Computed values

elementary step CH3* + O* → CH2* + OH* on Ru(10-15) by RPBE//rev-vdW-DF2 (remark: not checked against measurements) => reaction energy (each species adsorbed separately) 0.40 eV